Computed values

[r²SCAN] Y7Ru2Bi2 [Imm2, #44]: mean Y Bader volume = 19.4 Å^3, mean Ru Bader volume = 40.1 Å^3, mean Bi Bader volume = 43.6 Å^3
[r²SCAN] KFe2S3 [Cmcm, #63]: mean K Bader volume = 22.5 Å^3, mean Fe Bader volume = 11.7 Å^3, mean S Bader volume = 30.7 Å^3
[r²SCAN] Hf2CoIr [P4/mmm]: mean Hf Bader volume = 13.2 Å^3, mean Co Bader volume = 17.4 Å^3, mean Ir Bader volume = 22.9 Å^3
[r2SCAN+U] Mn2NbV3O12 [Pm]: mean Mn Bader volume = 10.1 Å^3, mean Nb Bader volume = 9.5 Å^3, mean V Bader volume = 6.6 Å^3, mean O Bader volume = 13.3 Å^3
[r2SCAN+rVV10] TlPdH2Cl8 [P-1, #2]: mean Tl Bader volume = 17.9 Å^3, mean Pd Bader volume = 13.9 Å^3, mean H Bader volume = 2.8 Å^3, mean Cl Bader volume = 29.4 Å^3
[r2SCAN+U] BaFeF5 [C2/c, #15]: mean Ba Bader volume = 24.6 Å^3, mean Fe Bader volume = 7.2 Å^3, mean F Bader volume = 14.8 Å^3
[r2SCAN+U] Fe7(HPO4)4(PO4)2 [P-1, #2]: mean Fe Bader volume = 10.1 Å^3, mean H Bader volume = 1.2 Å^3, mean P Bader volume = 2.8 Å^3, mean O Bader volume = 14.3 Å^3
[r2SCAN+U] Ca2MnZrO6 [P21/c, #14]: mean Ca Bader volume = 11.5 Å^3, mean Mn Bader volume = 6.6 Å^3, mean Zr Bader volume = 9.8 Å^3, mean O Bader volume = 12.8 Å^3
[r²SCAN] C15 ZrFe2: mean Zr Bader volume = 14.6 Å^3, mean Fe Bader volume = 15.1 Å^3
[r²SCAN] Ca2Cu4GeSi3 [P-4m2]: mean Ca Bader volume = 13.0 Å^3, mean Cu Bader volume = 15.5 Å^3, mean Ge Bader volume = 18.8 Å^3, mean Si Bader volume = 18.8 Å^3
[r²SCAN] Hf3InCN [P-3m1, #164]: mean Hf Bader volume = 13.3 Å^3, mean In Bader volume = 26.6 Å^3, mean C Bader volume = 13.8 Å^3, mean N Bader volume = 12.3 Å^3
[r2SCAN+rVV10] C12H22O6Zn [P-1, #2]: mean Zn Bader volume = 8.7 Å^3, mean H Bader volume = 6.2 Å^3, mean C Bader volume = 9.5 Å^3, mean O Bader volume = 14.8 Å^3
[r²SCAN] HfTa8Nb2 [C2/m]: mean Hf Bader volume = 15.8 Å^3, mean Ta Bader volume = 19.0 Å^3, mean Nb Bader volume = 17.1 Å^3
[r²SCAN] SrCaSi2P4 [I-4]: mean Sr Bader volume = 19.2 Å^3, mean Ca Bader volume = 15.2 Å^3, mean Si Bader volume = 8.9 Å^3, mean P Bader volume = 31.6 Å^3
[r2SCAN+U] LiInNpBr6 [P-31c]: mean Li Bader volume = 4.0 Å^3, mean In Bader volume = 32.1 Å^3, mean Np Bader volume = 19.7 Å^3, mean Br Bader volume = 41.4 Å^3
[r²SCAN] TiTaWRu [P4mm, #99]: mean Ti Bader volume = 9.6 Å^3, mean Ta Bader volume = 13.9 Å^3, mean W Bader volume = 19.9 Å^3, mean Ru Bader volume = 19.5 Å^3
[r²SCAN] Lu3Mn3Ga2Si [P-62m, #189]: mean Lu Bader volume = 15.6 Å^3, mean Mn Bader volume = 16.5 Å^3, mean Ga Bader volume = 24.9 Å^3, mean Si Bader volume = 22.6 Å^3
[r2SCAN+rVV10] C4H11N9O8 [P-1, #2]: mean C Bader volume = 5.8 Å^3, mean H Bader volume = 1.8 Å^3, mean O Bader volume = 17.2 Å^3, mean N Bader volume = 12.0 Å^3
[r²SCAN] Mg3PdAu2Ga3 [P-62m, #189]: mean Mg Bader volume = 5.9 Å^3, mean Pd Bader volume = 22.4 Å^3, mean Au Bader volume = 29.6 Å^3, mean Ga Bader volume = 18.3 Å^3
[r²SCAN] ordered Sr0.5Ca0.5F2 [R-3m, #166]: mean Sr Bader volume = 15.9 Å^3, mean Ca Bader volume = 11.7 Å^3, mean F Bader volume = 15.2 Å^3
[r²SCAN] yttrium ruthenate pyrochlore: mean Y Bader volume = 12.0 Å^3, mean Ru Bader volume = 11.1 Å^3, mean O Bader volume = 12.1 Å^3
[r²SCAN] BaSrSiO4 [P212121, #19]: mean Ba Bader volume = 23.0 Å^3, mean Sr Bader volume = 16.3 Å^3, mean Si Bader volume = 2.8 Å^3, mean O Bader volume = 15.4 Å^3
[r²SCAN] LaIn [Cmcm]: mean La Bader volume = 27.1 Å^3, mean In Bader volume = 33.2 Å^3
[r²SCAN] Ni9PdAl2 [P4/mmm]: mean Ni Bader volume = 12.3 Å^3, mean Pd Bader volume = 14.4 Å^3, mean Al Bader volume = 5.0 Å^3
[r2SCAN+rVV10] YZrTe3 [C2/m, #12]: mean Y Bader volume = 16.2 Å^3, mean Zr Bader volume = 15.8 Å^3, mean Te Bader volume = 40.8 Å^3
[r2SCAN+rVV10] NaAg2OsBr8 [P2/m, #10]: mean Na Bader volume = 9.3 Å^3, mean Ag Bader volume = 19.5 Å^3, mean Os Bader volume = 15.2 Å^3, mean Br Bader volume = 32.8 Å^3
[r²SCAN] La2Rh3Ir [R-3m, #166]: mean La Bader volume = 19.2 Å^3, mean Rh Bader volume = 17.9 Å^3, mean Ir Bader volume = 20.3 Å^3
[r²SCAN] VMo2CoP4 [P-3m1, #164]: mean V Bader volume = 9.6 Å^3, mean Mo Bader volume = 13.6 Å^3, mean Co Bader volume = 9.4 Å^3, mean P Bader volume = 15.6 Å^3
[r²SCAN] La2Mn3IrSi4 [P-4m2, #115]: mean La Bader volume = 20.8 Å^3, mean Mn Bader volume = 13.7 Å^3, mean Ir Bader volume = 23.4 Å^3, mean Si Bader volume = 19.0 Å^3
[r²SCAN] AgMgPO4 [I-4, #82]: mean Ag Bader volume = 21.4 Å^3, mean Mg Bader volume = 5.2 Å^3, mean P Bader volume = 2.7 Å^3, mean O Bader volume = 17.1 Å^3
[r2SCAN+U] K2CuP2O7 [Pnma, #62]: mean K Bader volume = 19.0 Å^3, mean Cu Bader volume = 11.2 Å^3, mean P Bader volume = 2.9 Å^3, mean O Bader volume = 16.6 Å^3
[r2SCAN+rVV10] TaP2Se6 [R3, #146]: mean Ta Bader volume = 14.2 Å^3, mean P Bader volume = 15.3 Å^3, mean Se Bader volume = 29.8 Å^3